DFT results

Sr₂MgAl in P4mm, tetragonal by SevenNet-0 (machine-learned potential) -> polycrystalline shear modulus in the Voigt-Reuss-Hill approximation 7.03 GPa, E_VRH 18.30 GPa, C11 23.46 GPa, C12 13.61 GPa, C13 8.47 GPa, C33 29.67 GPa
AcInSe₂ in P2₁/m, monoclinic by MACE-MPA-0+D3(BJ) (machine-learned potential) -> polycrystalline shear modulus in the Voigt-Reuss-Hill approximation 25.65 GPa, E_VRH 66.67 GPa, polycrystalline transverse sound velocity 1.853 km/s, Debye temperature (elastic) 203.4 K
Zn3Al2Se6 in R3 by SevenNet-0 (machine-learned potential) -> polycrystalline shear modulus in the Voigt-Reuss-Hill approximation 20.22 GPa, E_VRH 51.54 GPa, C11 63.89 GPa, C12 25.68 GPa, C13 20.88 GPa, C33 81.63 GPa
Ba₃ZrSn₂O₉ in P-3m1, trigonal by PET-MAD-S 1.6 (machine-learned potential) -> polycrystalline shear modulus in the Voigt-Reuss-Hill approximation 102.5 GPa, E_VRH 251.9 GPa, C11 289.0 GPa, C12 85.47 GPa, C13 89.87 GPa, C33 284.1 GPa
Mg₂Cd₃Se₅ in I-4m2, tetragonal by r2SCAN -> polycrystalline shear modulus in the Voigt-Reuss-Hill approximation 16.21 GPa, E_VRH 44.00 GPa, C11 78.66 GPa, C12 30.96 GPa, C13 45.07 GPa
YAsO₃ in R3m, rhombohedral by MACE-MPA-0 (machine-learned potential) -> polycrystalline shear modulus in the Voigt-Reuss-Hill approximation 21.68 GPa, E_VRH 59.03 GPa, C11 132.1 GPa, C12 81.75 GPa, C13 47.60 GPa, C33 72.71 GPa
Ti2Hf5C7 in R3m by PET-OMat-S+D3(BJ) (machine-learned potential) -> polycrystalline shear modulus in the Voigt-Reuss-Hill approximation 36.34 GPa, E_VRH 101.0 GPa, C11 219.5 GPa, C12 170.6 GPa, C13 130.6 GPa, C33 146.3 GPa
Cu2ZnSiS3Te in Cm by PET-OMat-S (machine-learned potential) -> polycrystalline shear modulus in the Voigt-Reuss-Hill approximation 30.85 GPa, E_VRH 80.34 GPa, Voigt-Reuss-Hill Poisson ratio ν_VRH 0.302, longitudinal sound velocity vl (polycrystalline) 4.890 km/s, polycrystalline transverse sound velocity 2.604 km/s, Debye temperature (elastic) 317.7 K
ZrS₂ in P2₁/m, monoclinic by PBEsol -> polycrystalline shear modulus in the Voigt-Reuss-Hill approximation 39.84 GPa, E_VRH 102.7 GPa, Voigt-Reuss-Hill Poisson ratio ν_VRH 0.289, longitudinal sound velocity vl (polycrystalline) 5.539 km/s, polycrystalline transverse sound velocity 3.017 km/s
MoWPt₁₀ in C2/m, monoclinic by PET-OMAD-S (machine-learned potential) -> polycrystalline shear modulus in the Voigt-Reuss-Hill approximation 94.05 GPa, E_VRH 252.4 GPa, largest normal-mode wavenumber at the simulation cell's Brillouin-zone center 199.8 cm^-1, formation energy referenced to the Cmmm phases of WPt₅ and MoPt₅ -0.022 meV per atom, Voigt-Reuss-Hill Poisson ratio ν_VRH 0.342, longitudinal sound velocity vl (polycrystalline) 4.362 km/s
KTaN₂ in I-42d, tetragonal by PET-MAD-S 1.6 (machine-learned potential) -> polycrystalline shear modulus in the Voigt-Reuss-Hill approximation 21.74 GPa, E_VRH 57.42 GPa, C11 105.7 GPa, C12 26.21 GPa, C13 38.53 GPa, C33 67.35 GPa
AuGaS₂ in Cc, monoclinic by r2SCAN -> polycrystalline shear modulus in the Voigt-Reuss-Hill approximation 18.68 GPa, E_VRH 46.97 GPa, Voigt-Reuss-Hill Poisson ratio ν_VRH 0.257, longitudinal sound velocity vl (polycrystalline) 3.019 km/s, polycrystalline transverse sound velocity 1.727 km/s
SrCaSc₂P₂O₂ in Pm, monoclinic by MACE-MPA-0+D3(BJ) (machine-learned potential) (remark: doubtful: it relaxed to a cell whose proportions differ from the given one's by over 8%) -> polycrystalline shear modulus in the Voigt-Reuss-Hill approximation 17.10 GPa, E_VRH 47.26 GPa, largest normal-mode wavenumber at the simulation cell's Brillouin-zone center 498.5 cm^-1, formation energy referenced to the Pmc21 phases of SrScPO and CaScPO 26.98 meV per atom, Voigt-Reuss-Hill Poisson ratio ν_VRH 0.382, longitudinal sound velocity vl (polycrystalline) 5.474 km/s
InAl₂NAs₂ in P3m1, trigonal by PBEsol -> polycrystalline shear modulus in the Voigt-Reuss-Hill approximation 37.42 GPa, E_VRH 97.52 GPa, C11 139.2 GPa, C12 55.98 GPa, C13 46.90 GPa, C33 165.4 GPa
Ga₄P₂AsSb in P-4m2, tetragonal by GFN1-xTB (tight binding) -> polycrystalline shear modulus in the Voigt-Reuss-Hill approximation 29.22 GPa, E_VRH 75.91 GPa, C11 105.2 GPa, C12 35.65 GPa, C13 48.23 GPa, C33 92.14 GPa
VWIrNi in Pmmm, orthorhombic by PET-OMat-S (machine-learned potential) -> polycrystalline shear modulus in the Voigt-Reuss-Hill approximation 115.1 GPa, E_VRH 300.7 GPa, Voigt-Reuss-Hill Poisson ratio ν_VRH 0.306, longitudinal sound velocity vl (polycrystalline) 5.269 km/s, polycrystalline transverse sound velocity 2.784 km/s, Debye temperature (elastic) 388.4 K
Zr₃AlC in Pm-3m, cubic by PET-MAD-S 1.6 (machine-learned potential) -> polycrystalline shear modulus in the Voigt-Reuss-Hill approximation 84.72 GPa, E_VRH 208.4 GPa, C11 273.4 GPa, C12 56.11 GPa, C44 71.68 GPa, Voigt-Reuss-Hill Poisson ratio ν_VRH 0.230
In₄AlP₅ in I-4m2, tetragonal by MACE-MPA-0+D3(BJ) (machine-learned potential) -> polycrystalline shear modulus in the Voigt-Reuss-Hill approximation 32.10 GPa, E_VRH 84.77 GPa, C11 131.9 GPa, C12 38.89 GPa, C13 65.79 GPa, C33 102.9 GPa
Rb₂PdF₃Cl in Amm2, orthorhombic by SevenNet-l3i5 (machine-learned potential) -> polycrystalline shear modulus in the Voigt-Reuss-Hill approximation 7.79 GPa, E_VRH 19.57 GPa, Voigt-Reuss-Hill Poisson ratio ν_VRH 0.256, longitudinal sound velocity vl (polycrystalline) 2.580 km/s, polycrystalline transverse sound velocity 1.478 km/s, Debye temperature (elastic) 168.1 K
NbAu in P4/mmm, tetragonal by PET-OMat-S (machine-learned potential) -> polycrystalline shear modulus in the Voigt-Reuss-Hill approximation 69.76 GPa, E_VRH 184.7 GPa, C11 243.5 GPa, C12 132.3 GPa, C13 139.2 GPa, C33 263.7 GPa
Ti4WCo3 in P4/mmm by EAM (force field) -> polycrystalline shear modulus in the Voigt-Reuss-Hill approximation 50.19 GPa, E_VRH 135.1 GPa, C11 176.3 GPa, C12 130.5 GPa, C13 133.8 GPa, C33 167.9 GPa
Ag5Cu in P4/mmm by PET-OMAD-S (machine-learned potential) -> polycrystalline shear modulus in the Voigt-Reuss-Hill approximation 35.60 GPa, E_VRH 97.10 GPa, C11 172.7 GPa, C12 72.36 GPa, C13 110.5 GPa, C33 136.1 GPa
Ta₂WSi₆ in C222, orthorhombic by PET-MAD-S 1.6 (machine-learned potential) -> polycrystalline shear modulus in the Voigt-Reuss-Hill approximation 145.1 GPa, E_VRH 342.1 GPa, Voigt-Reuss-Hill Poisson ratio ν_VRH 0.179, longitudinal sound velocity vl (polycrystalline) 6.251 km/s, polycrystalline transverse sound velocity 3.909 km/s, Debye temperature (elastic) 533.5 K
KRb₂Nb₃O₉ in P3m1, trigonal by PET-MAD-S 1.6 (machine-learned potential) -> polycrystalline shear modulus in the Voigt-Reuss-Hill approximation 31.33 GPa, E_VRH 84.71 GPa, largest normal-mode wavenumber at the simulation cell's Brillouin-zone center 819.7 cm^-1, formation energy referenced to the R3m phases of KNbO₃ and RbNbO₃ 1.966 meV per atom, Voigt-Reuss-Hill Poisson ratio ν_VRH 0.352, longitudinal sound velocity vl (polycrystalline) 5.151 km/s